DFT results

At the r2SCAN+U level, BaFe2O8P2 (P3_121) shows a Bader partial charge averaged over Ba sites of 1.72 e, a Bader partial charge averaged over Fe sites of 1.50 e, a Bader partial charge averaged over P sites of 3.87 e and a Bader partial charge averaged over O sites of -1.56 e.
At the DFT (r2SCAN) level, CrCoIrAl intermetallic (F-43m) shows a Bader partial charge averaged over Cr sites of 0.93 e, a Bader partial charge averaged over Co sites of -0.46 e, a Bader partial charge averaged over Ir sites of -2.56 e and a Bader partial charge averaged over Al sites of 2.09 e.
At the DFT (r2SCAN) level, protactinium technetium oxide (PaTcO5) (C2/c) shows a Bader partial charge averaged over Pa sites of 3.03 e, a Bader partial charge averaged over Tc sites of 2.43 e and a Bader partial charge averaged over O sites of -1.09 e.
At the DFT (r2SCAN) level, Zr4PdPt3 intermetallic (Pm) shows a Bader partial charge averaged over Zr sites of 1.74 e, a Bader partial charge averaged over Pd sites of -1.40 e and a Bader partial charge averaged over Pt sites of -1.85 e.
At the r2SCAN+rVV10 level, cesium silver bismuth bromide (CsAgBiBr6) (C2) shows a Bader partial charge averaged over Cs sites of 0.87 e, a Bader partial charge averaged over Ag sites of 0.69 e, a Bader partial charge averaged over Bi sites of 1.53 e and a Bader partial charge averaged over Br sites of -0.52 e.
At the DFT (r2SCAN) level, GeTeZr2 (R3m) shows a Bader partial charge averaged over Zr sites of 1.49 e, a Bader partial charge averaged over Ge sites of -1.78 e and a Bader partial charge averaged over Te sites of -1.21 e.
According to DFT (r2SCAN), ordered Cd1.5Zn1.5B2O6 (R3) has a Bader partial charge averaged over Cd sites of 1.36 e, a Bader partial charge averaged over Zn sites of 1.37 e, a Bader partial charge averaged over B sites of 2.41 e and a Bader partial charge averaged over O sites of -1.48 e.
At the DFT (r2SCAN) level, LaYCu2Ga2 intermetallic (P-3m1) shows a Bader partial charge averaged over La sites of 1.51 e, a Bader partial charge averaged over Y sites of 1.66 e, a Bader partial charge averaged over Cu sites of -0.78 e and a Bader partial charge averaged over Ga sites of -0.80 e.
According to DFT (r2SCAN), La12Cu5Sn intermetallic (Immm) has a Bader partial charge averaged over La sites of 0.76 e, a Bader partial charge averaged over Cu sites of -1.43 e and a Bader partial charge averaged over Sn sites of -1.95 e.
At the r2SCAN+rVV10 level, N9Sb (P-1) shows a Bader partial charge averaged over Sb sites of 1.87 e and a Bader partial charge averaged over N sites of -0.21 e.
According to DFT (r2SCAN), Zr4Fe5Al intermetallic (P4/mmm) has a Bader partial charge averaged over Zr sites of 1.22 e, a Bader partial charge averaged over Fe sites of -1.24 e and a Bader partial charge averaged over Al sites of 1.29 e.
At the r2SCAN+rVV10 level, Co2TeSeBr2 (Pmm2) shows a Bader partial charge averaged over Co sites of 0.53 e, a Bader partial charge averaged over Te sites of 0.11 e, a Bader partial charge averaged over Se sites of -0.34 e and a Bader partial charge averaged over Br sites of -0.41 e.
At the DFT (r2SCAN) level, C4KMg3O12 (R32) shows a Bader partial charge averaged over K sites of 0.87 e, a Bader partial charge averaged over Mg sites of 1.79 e, a Bader partial charge averaged over C sites of 2.42 e and a Bader partial charge averaged over O sites of -1.32 e.
At the DFT (r2SCAN) level, VNiRuGa (F-43m) shows a Bader partial charge averaged over V sites of 1.11 e, a Bader partial charge averaged over Ni sites of -0.33 e, a Bader partial charge averaged over Ru sites of -1.03 e and a Bader partial charge averaged over Ga sites of 0.24 e.
At the DFT (r2SCAN) level, Ba2Ag3Zn4Al intermetallic (P-4m2) shows a Bader partial charge averaged over Ba sites of 1.25 e, a Bader partial charge averaged over Ag sites of -0.63 e, a Bader partial charge averaged over Zn sites of -0.25 e and a Bader partial charge averaged over Al sites of 0.36 e.
At the r2SCAN+rVV10 level, C10H8Cl2Fe (C2/c) shows a Bader partial charge averaged over Fe sites of 0.82 e, a Bader partial charge averaged over C sites of -0.11 e, a Bader partial charge averaged over H sites of 0.09 e and a Bader partial charge averaged over Cl sites of -0.25 e.